Computed values

Interstitial Ti in wurtzite GaN in P63mc (charge +3, spin 1/2, about Cs symmetry, nucleus: Ga with 4 N at 1.94 to 2.00 Å, 3.64 Å from the atom with the most spin, mean of 2 alike) was studied in HSE06 (remark: the isotropic part lacks core polarization), where its principal value of A(⁶⁹Ga) closest to zero equals 9.36 MHz, its middle principal value of A(⁶⁹Ga) by magnitude equals 9.71 MHz and its ⁶⁹Ga principal hyperfine coupling constant (largest in magnitude) equals 12.3 MHz.

Within HSE06, the O self-interstitial (O(i)) in β-gallium oxide in C2/m, #12 (charge +1, spin 1/2, about C1 symmetry, nucleus: Ga with 6 O at 1.92 to 2.06 Å, 2.94 Å from the atom with the most spin) (remark: the isotropic part lacks core polarization) is found to have a principal value of A(⁶⁹Ga) closest to zero of -19.0 MHz, a middle principal value of A(⁶⁹Ga) by magnitude of -19.2 MHz and a ⁶⁹Ga principal hyperfine coupling constant (largest in magnitude) of -19.4 MHz.

Within HSE06, a vacancy of Zn in InGaZnO4 in P2/m (Ga and Zn ordered in rows, charge +1, spin 1/2, about C1 symmetry, nucleus: Ga with 5 O at 1.86 to 2.07 Å, 2.88 Å from the atom with the most spin) (remark: the state is in doubt; the isotropic part lacks core polarization) is found to have a principal value of A(⁶⁹Ga) closest to zero of -29.8 MHz, a middle principal value of A(⁶⁹Ga) by magnitude of -31.0 MHz and a ⁶⁹Ga principal hyperfine coupling constant (largest in magnitude) of -31.9 MHz.

A vacancy–N defect pair (V(Ga)–N(As)) in gallium arsenide (charge -2, spin 1/2, about C1 symmetry, nucleus: Ga with 4 As at 2.44 to 2.47 Å, 2.44 Å from the atom with the most spin) was studied in HSE06 (remark: the isotropic part lacks core polarization), where its principal value of A(⁶⁹Ga) closest to zero equals -34.1 MHz, its middle principal value of A(⁶⁹Ga) by magnitude equals -39.8 MHz and its ⁶⁹Ga principal hyperfine coupling constant (largest in magnitude) equals -42.1 MHz.